Simulation summary

- a-InGaZnO (In:Ga:Zn = 1:3:2), O atom (neighbours Ga at 1.93 Å (which has 4 O), Ga at 1.93 Å (4 O), Zn at 1.99 Å (4 O), Zn at 2.16 Å (4 O); 1.76 Å from the defect) at an O vacancy (charge +2; the missing O was bonded to 1 In, 1 Ga and 2 Zn; nearest metals Ga at 2.0 Å, Zn at 2.1 Å, Zn at 2.5 Å, In at 2.7 Å and Ga at 3.5 Å), spectrum broadened by 1 eV, photon energies calibrated using the experimental ZnO peak: r2SCAN with half a core hole (remark: not checked against measurements; a learned potential made the glass; includes a lasting rearrangement of the glass) O K-edge absorption cross section at the 1st of 3 peaks 2.09 Mb, O K-edge absorption cross section at the 2nd of 3 peaks 0.94 Mb, peak absorption cross section σ_peak at the oxygen K edge (3rd peak out of 3) 0.55 Mb
- non-crystalline In-Ga oxide of metal composition In:Ga = 1:2, O atom (of a hydroxyl; neighbours Ga at 1.90 Å (which has 4 O), Ga at 1.94 Å (4 O); H at 0.979 Å; 0.98 Å from the defect) at interstitial H (charge +1; as a hydroxyl; nearest metals Ga at 2.4 Å, Ga at 2.4 Å, Ga at 3.0 Å, Ga at 3.1 Å and In at 3.4 Å), spectrum broadened by 1 eV, photon energies calibrated using the experimental ZnO peak: r2SCAN with half a core hole (remark: not checked against measurements; a learned potential made the glass) O K-edge absorption cross section at the 1st of 3 peaks 1.51 Mb, O K-edge absorption cross section at the 2nd of 3 peaks 1.35 Mb, peak absorption cross section σ_peak at the oxygen K edge (3rd peak out of 3) 0.66 Mb
- amorphous Ga-Zn oxide (Ga:Zn = 5:1), O atom (neighbours Ga at 1.82 Å (which has 4 O), Zn at 1.99 Å (5 O), Zn at 2.04 Å (6 O), Ga at 2.29 Å (5 O)), defect-free, quenched sample 3, 1 eV broadening, energy scale calibrated to ZnO's measured peak: r2SCAN with half a core hole (remark: not checked against measurements; a learned potential made the glass) O K-edge absorption cross section at the 1st of 2 peaks 1.19 Mb, O K-edge absorption cross section at the 2nd of 2 peaks 0.83 Mb
- non-crystalline Ga-Zn oxide of metal composition Ga:Zn = 1:1, O atom (neighbours Ga at 1.88 Å (which has 5 O), Ga at 1.89 Å (4 O), Zn at 1.95 Å (5 O), Zn at 2.47 Å (5 O)), no defects, quench #7, broadening = 1 eV, energy calibrated to expt. ZnO peak: LAK with a full core hole on r2SCAN geometries (remark: not checked against measurements; a learned potential made the glass) O K-edge absorption cross section at the 1st of 3 peaks 1.04 Mb, O K-edge absorption cross section at the 2nd of 3 peaks 0.62 Mb, peak absorption cross section σ_peak at the oxygen K edge (3rd peak out of 3) 0.81 Mb
- reduced-density amorphous InGaZnO4 (ρ = 4.75 g cm⁻³), O atom (neighbours Zn at 2.01 Å (which has 4 O), Zn at 2.02 Å (4 O), In at 2.09 Å (6 O), In at 2.57 Å (6 O)), no defects, quench #7, broadening = 1 eV, energy calibrated to expt. ZnO peak: r2SCAN with a full core hole (remark: not checked against measurements; a learned potential made the glass) O K-edge absorption cross section at the 1st of 2 peaks 1.22 Mb, O K-edge absorption cross section at the 2nd of 2 peaks 0.43 Mb
- non-crystalline In-Zn oxide of metal composition In:Zn = 1:5, O atom (neighbours Zn at 1.90 Å (which has 4 O), Zn at 1.93 Å (4 O), Zn at 1.95 Å (4 O), Zn at 1.97 Å (4 O)), no defects, quench #5, broadening = 1 eV, energy calibrated to expt. ZnO peak: r2SCAN with half a core hole (remark: not checked against measurements; a learned potential made the glass) O K-edge absorption cross section at the 1st of 3 peaks 1.21 Mb, O K-edge absorption cross section at the 2nd of 3 peaks 0.59 Mb, peak absorption cross section σ_peak at the oxygen K edge (3rd peak out of 3) 0.62 Mb
- non-crystalline Ga-Zn oxide of metal composition Ga:Zn = 2:1, O atom (of a hydroxyl; neighbours Zn at 1.98 Å (which has 4 O), Ga at 2.03 Å (5 O); H at 0.968 Å; 0.97 Å from the defect) at interstitial H (charge +1; as a hydroxyl; nearest metals Zn at 2.3 Å, Ga at 2.4 Å, Zn at 2.8 Å, Ga at 3.0 Å and Ga at 3.1 Å), spectrum broadened by 1 eV, photon energies calibrated using the experimental ZnO peak: r2SCAN with a full core hole (remark: not checked against measurements; a learned potential made the glass) O K-edge absorption cross section at the 1st of 3 peaks 1.77 Mb, O K-edge absorption cross section at the 2nd of 3 peaks 1.02 Mb, peak absorption cross section σ_peak at the oxygen K edge (3rd peak out of 3) 0.60 Mb
- amorphous In-Zn oxide (In:Zn = 5:1), O atom (neighbours Zn at 1.94 Å (which has 4 O), In at 2.10 Å (6 O), In at 2.29 Å (5 O), In at 2.34 Å (5 O)), defect-free, quenched sample 7, rearranged to a lower form, 1 eV broadening, energy scale calibrated to ZnO's measured peak: r2SCAN with half a core hole (remark: not checked against measurements; a learned potential made the glass) O K-edge absorption cross section at the 1st of 3 peaks 1.05 Mb, O K-edge absorption cross section at the 2nd of 3 peaks 0.83 Mb, peak absorption cross section σ_peak at the oxygen K edge (3rd peak out of 3) 0.85 Mb
- amorphous In-Ga-Zn oxide (In:Ga:Zn = 1:3:6), O atom (neighbours Zn at 1.97 Å (which has 4 O), Zn at 1.97 Å (4 O), In at 2.20 Å (6 O), In at 2.37 Å (6 O)), defect-free, quenched sample 6, 1 eV broadening, energy scale calibrated to ZnO's measured peak: LAK with a full core hole on r2SCAN geometries (remark: not checked against measurements; a learned potential made the glass) O K-edge absorption cross section at the 1st of 2 peaks 1.30 Mb, O K-edge absorption cross section at the 2nd of 2 peaks 0.74 Mb
- non-crystalline In-Ga oxide of metal composition In:Ga = 3:1, O atom (neighbours Ga at 1.85 Å (which has 4 O), In at 2.12 Å (5 O), In at 2.14 Å (7 O)), no defects, quench #5, broadening = 1 eV, energy calibrated to expt. ZnO peak: r2SCAN with a full core hole (remark: not checked against measurements; a learned potential made the glass) O K-edge absorption cross section at the 1st of 3 peaks 1.12 Mb, O K-edge absorption cross section at the 2nd of 3 peaks 0.73 Mb, peak absorption cross section σ_peak at the oxygen K edge (3rd peak out of 3) 0.68 Mb
- non-crystalline Ga-Zn oxide of metal composition Ga:Zn = 1:2, O atom (neighbours Zn at 1.91 Å (which has 4 O), Ga at 1.95 Å (5 O), Zn at 2.01 Å (4 O), Zn at 2.02 Å (5 O)), no defects, quench #4, broadening = 1 eV, energy calibrated to expt. ZnO peak: r2SCAN with a full core hole (remark: not checked against measurements; a learned potential made the glass) O K-edge absorption cross section at the 1st of 3 peaks 1.18 Mb, O K-edge absorption cross section at the 2nd of 3 peaks 0.91 Mb, peak absorption cross section σ_peak at the oxygen K edge (3rd peak out of 3) 0.78 Mb
- amorphous In-Ga-Zn oxide (In:Ga:Zn = 1:2:1), O atom (neighbours Zn at 1.87 Å (which has 4 O), Ga at 1.90 Å (3 O), In at 2.04 Å (5 O); 3.27 Å from the defect) at an O vacancy (charge 0; the missing O was bonded to 2 Ga and 1 Zn; nearest metals Zn at 1.6 Å, Ga at 1.7 Å, Ga at 2.3 Å, Ga at 2.8 Å and Zn at 3.7 Å), 1 eV broadening, energy scale calibrated to ZnO's measured peak: r2SCAN with half a core hole (remark: not checked against measurements; a learned potential made the glass) O K-edge absorption cross section at the 1st of 3 peaks 0.88 Mb, O K-edge absorption cross section at the 2nd of 3 peaks 0.95 Mb, peak absorption cross section σ_peak at the oxygen K edge (3rd peak out of 3) 0.50 Mb
- amorphous In-Zn oxide (In:Zn = 1:1), O atom (of a hydroxyl; neighbours In at 2.07 Å (which has 5 O), In at 2.30 Å (6 O), In at 2.47 Å (6 O); H at 1.010 Å; 1.01 Å from the defect) at interstitial H (charge +1; as a hydroxyl; nearest metals In at 2.6 Å, Zn at 2.6 Å, In at 2.6 Å, In at 2.7 Å and In at 3.2 Å), 1 eV broadening, energy scale calibrated to ZnO's measured peak: r2SCAN with a full core hole (remark: not checked against measurements; a learned potential made the glass) O K-edge absorption cross section at the 1st of 3 peaks 0.79 Mb, O K-edge absorption cross section at the 2nd of 3 peaks 1.15 Mb, peak absorption cross section σ_peak at the oxygen K edge (3rd peak out of 3) 0.89 Mb
- a-InGaZnO (In:Ga:Zn = 2:3:1), O atom (neighbours Ga at 1.83 Å (which has 4 O), Ga at 1.92 Å (4 O), In at 2.36 Å (6 O), Zn at 2.42 Å (5 O)), no defects, quench #7, broadening = 1 eV, energy calibrated to expt. ZnO peak: r2SCAN with a full core hole (remark: not checked against measurements; a learned potential made the glass) O K-edge absorption cross section at the 1st of 3 peaks 1.23 Mb, O K-edge absorption cross section at the 2nd of 3 peaks 1.29 Mb, peak absorption cross section σ_peak at the oxygen K edge (3rd peak out of 3) 0.50 Mb
- amorphous In-Ga-Zn oxide (In:Ga:Zn = 1:1:2), O atom (neighbours Zn at 1.88 Å (which has 4 O), Zn at 1.98 Å (4 O), Zn at 2.01 Å (4 O), In at 2.27 Å (5 O)), defect-free, quenched sample 7, 1 eV broadening, energy scale calibrated to ZnO's measured peak: r2SCAN with half a core hole (remark: not checked against measurements; a learned potential made the glass) O K-edge absorption cross section at the 1st of 5 peaks 1.09 Mb, O K-edge absorption cross section at the 2nd of 5 peaks 0.97 Mb, peak absorption cross section σ_peak at the oxygen K edge (3rd peak out of 5) 0.64 Mb, photoabsorption cross-section σ at O K-edge peak 4 of 5 0.71 Mb, photoabsorption cross-section σ at O K-edge peak 5 of 5 0.55 Mb
- non-crystalline Ga-Zn oxide of metal composition Ga:Zn = 1:5, O atom (neighbours Ga at 1.84 Å (which has 3 O), Zn at 1.98 Å (4 O), Zn at 2.01 Å (4 O), Zn at 2.26 Å (5 O); 2.86 Å from the defect) at an O vacancy (charge 0; the missing O was bonded to 2 Ga and 1 Zn; nearest metals Ga at 1.4 Å, Ga at 1.6 Å, Zn at 1.7 Å, Zn at 3.3 Å and Zn at 3.4 Å), spectrum broadened by 1 eV, photon energies calibrated using the experimental ZnO peak: r2SCAN with a full core hole (remark: not checked against measurements; a learned potential made the glass) O K-edge absorption cross section at the 1st of 2 peaks 0.93 Mb, O K-edge absorption cross section at the 2nd of 2 peaks 1.08 Mb
- a-InGaZnO (In:Ga:Zn = 1:4:1), O atom (neighbours Ga at 1.83 Å (which has 4 O), Ga at 1.92 Å (5 O), In at 2.12 Å (6 O); 3.65 Å from the defect) at an O vacancy (charge 0; the missing O was bonded to 1 In and 2 Ga; nearest metals In at 1.2 Å, Ga at 1.6 Å, Ga at 3.2 Å, Ga at 3.3 Å and Ga at 3.4 Å), spectrum broadened by 1 eV, photon energies calibrated using the experimental ZnO peak: r2SCAN with a full core hole (remark: not checked against measurements; a learned potential made the glass; includes a lasting rearrangement of the glass) O K-edge absorption cross section at the 1st of 2 peaks 0.93 Mb, O K-edge absorption cross section at the 2nd of 2 peaks 0.81 Mb
- a-InGaZnO (In:Ga:Zn = 3:2:1), mean spectrum of 8 random O atoms, no defects, quench #7, broadening = 1 eV, energy calibrated to expt. ZnO peak: r2SCAN with a full core hole (remark: not checked against measurements; a learned potential made the glass) O K-edge absorption cross section at the 1st of 2 peaks 0.95 Mb, O K-edge absorption cross section at the 2nd of 2 peaks 0.78 Mb
- non-crystalline In-Ga oxide of metal composition In:Ga = 2:1, O atom (of a hydroxyl; neighbours In at 2.20 Å (which has 6 O), In at 2.20 Å (7 O), In at 2.48 Å (6 O); H at 0.989 Å; 0.99 Å from the defect) at interstitial H (charge +1; as a hydroxyl; nearest metals In at 2.5 Å, In at 2.6 Å, Ga at 2.6 Å, In at 3.0 Å and In at 3.3 Å), spectrum broadened by 1 eV, photon energies calibrated using the experimental ZnO peak: LAK with a full core hole on r2SCAN geometries (remark: not checked against measurements; a learned potential made the glass) O K-edge absorption cross section at the 1st of 3 peaks 1.00 Mb, O K-edge absorption cross section at the 2nd of 3 peaks 1.01 Mb, peak absorption cross section σ_peak at the oxygen K edge (3rd peak out of 3) 1.15 Mb
- non-crystalline In-Zn oxide of metal composition In:Zn = 2:1, O atom (neighbours Zn at 2.08 Å (which has 5 O), In at 2.11 Å (6 O), In at 2.11 Å (5 O), In at 2.50 Å (6 O)), no defects, quench #5, broadening = 1 eV, energy calibrated to expt. ZnO peak: r2SCAN with half a core hole (remark: not checked against measurements; a learned potential made the glass) O K-edge absorption cross section at the 1st of 3 peaks 1.27 Mb, O K-edge absorption cross section at the 2nd of 3 peaks 1.07 Mb, peak absorption cross section σ_peak at the oxygen K edge (3rd peak out of 3) 0.75 Mb
- a-InGaZnO (In:Ga:Zn = 2:1:3), O atom (neighbours Ga at 1.83 Å (which has 4 O), Zn at 1.91 Å (4 O), In at 2.08 Å (5 O)), no defects, quench #3, broadening = 1 eV, energy calibrated to expt. ZnO peak: r2SCAN with half a core hole (remark: not checked against measurements; a learned potential made the glass) O K-edge absorption cross section at the 1st of 4 peaks 1.11 Mb, O K-edge absorption cross section at the 2nd of 4 peaks 1.08 Mb, peak absorption cross section σ_peak at the oxygen K edge (3rd peak out of 4) 0.55 Mb, photoabsorption cross-section σ at O K-edge peak 4 of 4 0.45 Mb
- non-crystalline In-Ga oxide of metal composition In:Ga = 1:1, O atom (neighbours Ga at 1.88 Å (which has 4 O), In at 2.08 Å (5 O), In at 2.18 Å (5 O)), no defects, quench #6, broadening = 1 eV, energy calibrated to expt. ZnO peak: r2SCAN with a full core hole (remark: not checked against measurements; a learned potential made the glass) O K-edge absorption cross section at the 1st of 2 peaks 1.45 Mb, O K-edge absorption cross section at the 2nd of 2 peaks 0.81 Mb
- a-InGaZnO (In:Ga:Zn = 2:1:2), O atom (of a hydroxyl; neighbours Zn at 1.96 Å (which has 4 O), Zn at 2.01 Å (4 O), In at 2.28 Å (6 O); H at 0.981 Å; 0.98 Å from the defect) at interstitial H (charge +1; as a hydroxyl; nearest metals Zn at 2.5 Å, Zn at 2.5 Å, Ga at 2.5 Å, In at 2.7 Å and In at 3.2 Å), spectrum broadened by 1 eV, photon energies calibrated using the experimental ZnO peak: LAK with a full core hole on r2SCAN geometries (remark: not checked against measurements; a learned potential made the glass) absorption cross-section at the only O K-edge peak 1.62 Mb
- amorphous In-Ga-Zn oxide (In:Ga:Zn = 2:1:1), O atom (neighbours Ga at 1.91 Å (which has 4 O), Zn at 1.96 Å (4 O), In at 2.24 Å (6 O), In at 2.33 Å (6 O); 2.3 Å from the defect) at an O vacancy (charge +2; the missing O was bonded to 1 In and 2 Ga; nearest metals In at 2.0 Å, Ga at 2.6 Å, Ga at 2.7 Å, Zn at 3.1 Å and Zn at 3.3 Å), 1 eV broadening, energy scale calibrated to ZnO's measured peak: r2SCAN with half a core hole (remark: not checked against measurements; a learned potential made the glass) O K-edge absorption cross section at the 1st of 5 peaks 0.91 Mb, O K-edge absorption cross section at the 2nd of 5 peaks 0.82 Mb, peak absorption cross section σ_peak at the oxygen K edge (3rd peak out of 5) 0.88 Mb, photoabsorption cross-section σ at O K-edge peak 4 of 5 0.78 Mb, photoabsorption cross-section σ at O K-edge peak 5 of 5 0.49 Mb
- a-InGaZnO (In:Ga:Zn = 1:1:4), mean spectrum of 8 random O atoms, no defects, quench #6, broadening = 1 eV, energy calibrated to expt. ZnO peak: LAK with a full core hole on r2SCAN geometries (remark: not checked against measurements; a learned potential made the glass) absorption cross-section at the only O K-edge peak 0.98 Mb
- amorphous In-Zn oxide (In:Zn = 1:3), O atom (neighbours Zn at 1.96 Å (which has 4 O), Zn at 2.01 Å (4 O), Zn at 2.03 Å (4 O), In at 2.14 Å (5 O)), defect-free, quenched sample 7, 1 eV broadening, energy scale calibrated to ZnO's measured peak: LAK with a full core hole on r2SCAN geometries (remark: not checked against measurements; a learned potential made the glass) O K-edge absorption cross section at the 1st of 3 peaks 1.20 Mb, O K-edge absorption cross section at the 2nd of 3 peaks 0.90 Mb, peak absorption cross section σ_peak at the oxygen K edge (3rd peak out of 3) 0.46 Mb
- amorphous In-Ga oxide (In:Ga = 1:5), O atom (neighbours Ga at 1.81 Å (which has 4 O), Ga at 1.92 Å (3 O), In at 2.12 Å (5 O); 2.17 Å from the defect) at an O vacancy (charge 0; the missing O was bonded to 4 Ga; nearest metals Ga at 1.3 Å, Ga at 1.6 Å, Ga at 2.3 Å, Ga at 2.3 Å and Ga at 3.4 Å), 1 eV broadening, energy scale calibrated to ZnO's measured peak: r2SCAN with half a core hole (remark: not checked against measurements; a learned potential made the glass) O K-edge absorption cross section at the 1st of 2 peaks 1.07 Mb, O K-edge absorption cross section at the 2nd of 2 peaks 1.19 Mb